Calculated properties

Crystal; System; Functional; Remark; Onset energy of the oxygen K-edge NEXAFS spectrum at the 0.25 Mb level [eV]; Absorption-weighted mean photon energy ⟨E⟩ at the O K edge from 528 to 548 eV [eV]; Energy of the 1st of 2 peaks in the oxygen K-edge X-ray absorption spectrum [eV]; Energy position of oxygen K-edge XANES peak 2 of 2 [eV]
amorphous InGaZnO4; O atom (neighbours Ga at 1.83 Å (which has 4 O), Zn at 1.89 Å (4 O), Zn at 2.05 Å (5 O)), defect-free, quenched sample 6, 1 eV broadening, energy scale calibrated to ZnO's measured peak; LAK with a full core hole on r2SCAN geometries; "such values missed their lab check; a learned potential made the glass"; 532.08; 538.60; 535.0; 537.4